Calculated properties

Task: estimate the r²SCAN result for Pu2Br2F3 in C2/m.
Answer: effective mass of electrons at an angle of 7° to the crystallographic c axis 12 mₑ

Q: What does r²SCAN give for Ir3S8 in R-3, #148?
A: The shear elastic modulus is 89.2 GPa, the elastic modulus is 216 GPa, the Poisson ratio (ν) is 0.21, the crystallographic density D_x is 7.53 g/cc, the bulk modulus −V(∂P/∂V) is 124 GPa and the universal anisotropy factor A_U is 0.34.

Q: What does r2SCAN+rVV10 give for BaAs in P-62m?
A: The electron density-of-states effective mass is 0.45 mₑ, the N_c at room temperature is 7.6e+18 cm^-3, the energy separation between the two lowest conduction bands is 0.43 eV, the hole mass is 1.3 mₑ, the density-of-states mass m_d* for holes is 1.9 mₑ and the valence-band effective DOS at room temperature is 6.7e+19 cm^-3.

Task: estimate the r²SCAN result for YCo2Al9 in P6/mmm, #191.
Answer: ΔH_f -0.34 eV/atom

Task: estimate the r2SCAN+rVV10 shifted to the HSE06 gap result for CuTe2I in P2_1/c, #14.
Answer: calculated energy difference ΔE (absorption onset minus band gap) 0.17 eV, direct optical absorption onset E_onset at 10 μm⁻¹ 1.79 eV, direct contribution to the absorption coefficient at 589 nm 20 per μm and ideal solar conversion efficiency of a 0.5 micron thick PV cell without phonon-assisted absorption 26.4 %

Q: What does r2SCAN+rVV10 shifted to the HSE06 gap give for CsLiPbCl4 in P21/m?
A: The direct optical absorption onset E_onset at 1 μm⁻¹ is 5.06 eV, the calculated energy difference ΔE (absorption onset minus band gap) is 0.11 eV, the direct optical absorption onset E_onset at 10 μm⁻¹ is 5.18 eV, the direct contribution to the absorption coefficient at 589 nm is 0.00 per μm and the ideal solar conversion efficiency of a 0.5 micron thick PV cell without phonon-assisted absorption is 0.0 %.

Q: What does r2SCAN+rVV10 shifted to the HSE06 gap give for C13H12O2 in P-1?
A: The refractive index at 589 nm in a direction 33° from the b axis is 1.56, the RI at 589 nm (vibration direction 55° from a) is 1.93 and the refractive index (589 nm, 30° from c) is 2.68.

Q: What does r2SCAN+rVV10 give for AlTe in C2/m, #12?
A: The single-crystal elastic constant C44 is 11.3 GPa, the single-crystal elastic constant C55 is 10.1 GPa, the single-crystal elastic constant C66 is 15.5 GPa, the single-crystal elastic constant C15 is 4.4 GPa, the single-crystal elastic constant C25 is 5.3 GPa and the single-crystal elastic constant C35 is 7.9 GPa.

Task: estimate the r2SCAN+rVV10 result for NaTlCd2Br6 in C2/c, #15.
Answer: normalized first moment of the occupied Br 4p projected density of states about the VBM -1.82 eV

Task: estimate the r²SCAN result for Pd5TlTe in P4/mmm, #123.
Answer: density of electronic states at ε_F 0.38 per eV per atom

Q: What does r²SCAN give for K2(H6TeO6)(NO3)2·2H2O in P2_1/c, #14?
A: The CBM effective mass is 2.10 mₑ.

Q: What does HSE06 give for C4H12Cu3N20 in P-1?
A: The calculated bandgap energy is 2.44 eV.

Q: What does r²SCAN give for CuReF6 in P-1, #2?
A: The average volume per atom is 12.7 Å³ per atom.

Q: What does r2SCAN+U give for KV4O8 in C2/m, #12?
A: The valence-band effective DOS at room temperature is 2.5e+20 cm^-3, the energy offset ΔE to the next same-spin valence band is 0.01 eV and the energy separation between the spin-up and spin-down valence-band maxima is 2.07 eV.

Q: What does r2SCAN+rVV10 shifted to the HSE06 gap give for Sc2O2BrCl in Pmm2, #25?
A: The long-wavelength limit of the optical refractive index n_∞ is 1.90, the optical permittivity ε_opt is 3.61, the optical constant n at 589 nm is 1.94, the birefringence Δn at long wavelengths is 0.136, the birefringence value (Δn) at λ = 589 nm is 0.152 and the Abbe number V_d is 33.

Q: What does r2SCAN+U give for NaScPuBr6 in P-31c, #163?
A: The saturation magnetization is 0.24 T.

Q: What does r²SCAN give for CuScZrSe4 in Imma?
A: The Cu 3d electron count per atom (filled states) is 9.7, the centroid of the occupied Cu 3d PDOS (E_F = 0) is -1.80 eV, the Sc 3d electron count per atom (filled states) is 1.6, the Zr 4d electron count per atom (filled states) is 2.6, the Se 4p electron count per atom (filled states) is 4.7 and the centroid of the occupied Se 4p PDOS (E_F = 0) is -3.15 eV.

Task: estimate the r2SCAN + SOC result for KLiPa2S6 in R3, #146.
Answer: energy separation of the spin-split valence bands 37 meV and spin splitting of the conduction band 160 meV

Task: estimate the r²SCAN result for NaC3O3N3H3Cl in P6_3/mmc, #194.
Answer: magnitude of the N quadrupole coupling constant 3.26 MHz, highest zero-field quadrupole resonance frequency of the N nuclei 2.87 MHz, electric field gradient V_zz at H 2.60 ×10²¹ V/m², asymmetry parameter of the electric field gradient at H 0.19, magnitude of the H quadrupole coupling constant 0.179 MHz and highest zero-field quadrupole resonance frequency of the H nuclei 0.143 MHz

Task: estimate the r²SCAN result for CaRh2Sb2 in P4/nmm.
Answer: PDOS(E_F) of calcium 3d orbitals per eV per atom of Ca 0.31, PDOS(E_F) of rhodium 4d orbitals per eV per atom of Rh 0.61, PDOS(E_F) of antimony 5s orbitals per eV per atom of Sb 0.058 and PDOS(E_F) of antimony 5p orbitals per eV per atom of Sb 0.36

Q: What does r²SCAN give for Y6Ag5Sb in Immm?
A: The optical reflectivity R at 450 nm is 38 %, the optical reflectivity R at 550 nm is 42 %, the optical reflectivity R at 633 nm is 50 % and the optical reflectivity R at 650 nm is 51 %.

Q: What does r²SCAN give for Sc3AuN in Imma, #74?
A: The CIE 1976 lightness is 69, the colour parameter a* is -2, the colour coordinate b* is 2 and the C* (CIELAB color) is 3.

Task: estimate the r²SCAN result for TiNi12Ge3 in P4/mmm, #123.
Answer: ΔH_f -0.30 eV/atom

Task: estimate the r2SCAN+rVV10 shifted to the HSE06 gap result for Cs2RbAlSb2 in Ibam.
Answer: long-wavelength limit of the optical refractive index n_∞ 2.63, optical permittivity ε_opt 6.90, optical constant n at 589 nm 3.24, birefringence Δn at long wavelengths 0.142, birefringence value (Δn) at λ = 589 nm 0.431 and direct optical absorption onset E_onset at 1 μm⁻¹ 1.73 eV